Compound, Symmetry, Case, Functional, Remark, Result
tetragonal ZrAgSn, "I4/mmm, No. 139", -, DFT-PBEsol, -, DOS within ~0.2 eV of E_F 0.320 states/eV per atom
orthorhombic Ca2LaPt2PdGa3, "Amm2, No. 38", pressure: 3 GPa, HSE12, -, DOS within ~0.2 eV of E_F 0.390 states/eV per atom
monoclinic TaNb2MoC4, "Cm, No. 8", [100]–[010] shear strain: +3.6%, DFT-r2SCAN, -, DOS within ~0.2 eV of E_F 0.265 states/eV per atom; strain-induced change in total energy 10.91 meV atom⁻¹; shearing stress (τ) 8.809 GPa
tetragonal Zr3HfCN3, "P4/mmm, No. 123", -, MS2, -, DOS within ~0.2 eV of E_F 0.287 states/eV per atom
rhombohedral AuIn2Bi, "R3m, No. 160", constrained to the AgIn2Bi lattice, DFT-r2SCAN, -, DOS within ~0.2 eV of E_F 0.378 states/eV per atom; average Fermi velocity 9.664 10⁵ m/s
AgInSb, I4mm, -, DFT-r2SCAN, -, DOS within ~0.2 eV of E_F 0.438 states/eV per atom; average Fermi velocity 8.703 10⁵ m/s
tetragonal YPd6Sb, "P4/mmm, No. 123", +2.4% strain applied along the [001] axis, DFT (LDA), -, DOS within ~0.2 eV of E_F 0.396 states/eV per atom
hexagonal Ti2AlO, "P63/mmc, No. 194", -, r2SCAN+rVV10, -, DOS within ~0.2 eV of E_F 0.620 states/eV per atom
orthorhombic ZrNbVN3, "Imm2, No. 44", -, DFT-PBEsol, -, DOS within ~0.2 eV of E_F 0.535 states/eV per atom; spin polarization near the Fermi level 19.75 %; largest on-site spin moment 0.710 μB
BaLaFeTaO6, I-4, -, DFT (LDA), -, DOS within ~0.2 eV of E_F 0.412 states/eV per atom; spin polarization near the Fermi level -100 %; largest on-site spin moment 3.469 μB
2Ha-tantalum(IV) selenide, -, +2.4% strain applied along the [1-100] axis, rev-vdW-DF2, -, DOS within ~0.2 eV of E_F 0.826 states/eV per atom
TiMoNi4Ag2, P-4m2, -, DFT-PBEsol, -, DOS within ~0.2 eV of E_F 1.437 states/eV per atom; spin polarization near the Fermi level 40.32 %; largest on-site spin moment 1.318 μB
TaSn2S6, R-3, -, rVV10, -, DOS within ~0.2 eV of E_F 0.256 states/eV per atom; Voigt–Reuss–Hill shear modulus 20.46 GPa; modulus of elasticity (Hill average) 51.82 GPa; elastic constant C11 116.1 GPa; elastic constant C12 36.78 GPa; elastic constant C13 14.67 GPa
CeCoSi, P4/nmm, -0.75% uniaxial strain along [001], DFT-PBEsol, doubtful, DOS within ~0.2 eV of E_F 1.628 states/eV per atom
tetragonal Hf2Si3C5, "I-4m2, No. 119", -, DFT-PBEsol, -, DOS within ~0.2 eV of E_F 0.091 states/eV per atom
tetragonal La3AuN3, "P4/mmm, No. 123", +2.25% strain applied along the [100] axis, DFT-PBEsol, -, DOS within ~0.2 eV of E_F 0.266 states/eV per atom; strain-induced change in total energy 4.300 meV atom⁻¹; uniaxial tensile stress (negative in compression) 3.436 GPa